HSE06 + transition-state theory with r²SCAN prefactors predicts that interstitial H in amorphous In-Ga-O with an In/Ga atomic ratio of 1/2 (180-atom sample no. 1) (remark: a learned potential made the glass; the activation energy is too high, to judge by measurements) has a log10 of the defect's diffusivity in cm²/s (at 100 °C, Fermi level at the conduction band minimum, with trapping at charge -1) of -19.1, a log10 of the defect's diffusivity in cm²/s (at 200 °C, Fermi level at the conduction band minimum, with trapping at charge -1) of -15.5, a log10 of the defect's diffusivity in cm²/s (at 300 °C, Fermi level at the conduction band minimum, with trapping at charge -1) of -13.1 and a log10 of the defect's diffusivity in cm²/s (at 400 °C, Fermi level at the conduction band minimum, with trapping at charge -1) of -11.4.
HISS + one-dimensional multiphonon theory with HSE06 coupling gives a Mn-for-Ti substitution (Mn_Ti) in rutile TiO2 in P42/mnm (net spin 3 μB at charge 0 and 4 μB at charge -1) (remark: depends on the cell's size; the host also self-traps holes; other routes probably dominate; such values missed their lab check badly, and real capture can be far faster) a direct multiphonon capture cross-section at 300 K (hole capture at charge -1) of 2.2e-20 cm².
rev-vdW-DF2 predicts that MoBr4* + SiI3* → MoBr3* + SiBrI3* on Si-terminated h-MoSi2(10-11) (remark: this method puts whole depositions too far uphill; the surface itself rearranges; an adsorbate has partly split) has a reaction energy (each species adsorbed separately) of 1.06 eV.
rev-vdW-DF2 gives SiCl4 on Cp-covered CoSi(100) (mixed Co/Si termination, initially 1.9 Cp ligands per nm²) (1.56 nm² cell) a shortest bond from adsorbate Cl to surface Co of 2.44 Å and a longest Cl-Si bond length within the adsorbate of 2.08 Å.
DFT-LDA predicts that zincblende Zn0.67Mg0.33O with 4.17% Si and 4.17% charge-compensating vacancies on the cation sublattice (stress-free, one quasi-random Zn28Mg16Si2O48 cell) (remark: not checked against measurements) has a lattice constant a of 4.495 Å.
r²SCAN gives Ge on Y's site next to Si on Y's site in cubic Y2O3 in Ia-3 (charge +2, C1 symmetry, local vibrational mode: the 3rd highest of 4 found about its light atoms) a share of the mode's kinetic energy (on the defect's Si) of 0.41, a share of the mode's kinetic energy (on an O 1.69 Å from the defect's Si, the highest in share of 3 such) of 0.29, a share of the mode's kinetic energy (on an O 1.69 Å from the defect's Si, the 2nd highest in share of 3 such) of 0.12, a share of the mode's kinetic energy (on an O 1.69 Å from the defect's Si, the 3rd highest in share of 3 such) of 0.08 and an angle of the motion from a ⟨100⟩ direction (for the defect's Si) of 17 degrees.
GGA-PBEsol gives the Σ67 (337)[1-10] symmetric tilt grain boundary in rock-salt MgO (remark: from thin grains and few k-points, so it can be tenths of an eV off; the two grains' band edges are offset, which narrows the gap) a highest occupied level relative to the bulk valence band maximum of 0.19 eV and a lowest empty level relative to the bulk conduction band minimum of -1.07 eV.
r²SCAN predicts that an O atom (neighbours Ga at 1.82 Å (which has 4 O), In at 2.17 Å (6 O), Ga at 2.24 Å (5 O); 3.92 Å from the defect) at an O vacancy (charge +2; the missing O was bonded to 2 Ga and 1 Zn; nearest metals Ga at 2.2 Å, Zn at 2.5 Å, Ga at 2.9 Å, Ga at 3.0 Å and Ga at 3.2 Å) in amorphous mixed oxide of indium, gallium and zinc in the atomic proportions 1:4:1 (remark: such values missed their lab check; a learned potential made the glass; includes a lasting rearrangement of the glass) has a quadrupole coupling C_Q of ¹⁷O of 4.58 MHz and a field-gradient asymmetry η of 0.27.
PBEsol on r²SCAN geometries predicts that Rh diffusing by the vacancy mechanism in TaSi2 in P6222 (on Ta's site, paired with a vacancy of Ta) (remark: the same calculation in r2SCAN missed its lab check; an upper bound; a lower path may be missing) has an activation energy of diffusion at a fixed vacancy concentration of 5.27 eV.
ωB97M-V/SMD//B3LYP-D4 gives the oxidation of the Si-C bond in the SiC-or-SiCO model cluster Si(OH)2F-CH2SiH3 by H2O2 in the presence of F⁻ in water (3 further explicit waters, etchant at 1 mol/L, its parts already together, multistep oxidation) (remark: this method missed its lab check; probably too high, as this functional overestimates saddles with a long O-O bond) a gas-phase electronic part of the Gibbs energy barrier at 25 °C of 39.5 kJ/mol, a continuum solvation part of the Gibbs energy barrier at 25 °C of 50.4 kJ/mol, a zero-point part of the Gibbs energy barrier at 25 °C of -2.8 kJ/mol, a thermal enthalpy part of the Gibbs energy barrier at 25 °C of -0.5 kJ/mol and an entropic (-TΔS) part of the Gibbs energy barrier at 25 °C of 54.9 kJ/mol.
rev-vdW-DF2 predicts that an ordered monolayer of the amine C8H19N (R-NH2 → RNH2*, R = octyl) on bare GaN(10-10) (4.06 molecules per nm², 2 per cell) (remark: protons moved, so the layer isn't quite the equation's product) has a number of gauche bonds in the tails of 0 per cell, a mean number of bonds to the surface of 1 per molecule and a mean bond length from the molecule's N to the surface's Ga of 1.98 Å.
HSE06 on r²SCAN geometries predicts that interstitial H atom at the As-type core of the Frank partial of vacancy character in GaAs in F-43m (Burgers vector 1/3⟨111⟩, line along ⟨110⟩, fault plane (111), lowest core structure found, one defect per 16.0 Å of line) (remark: the same calculation in r2SCAN missed its lab check in Si; the clean core has a lower form, which was corrected for; includes the potential of a charged line, which depends on the cell) has a binding energy to the dislocation (positive if they attract, Fermi level 0.26 eV above the valence band) of 1.46 eV and a binding energy to the dislocation (positive if they attract, Fermi level 1.22 eV above the valence band) of 1.65 eV.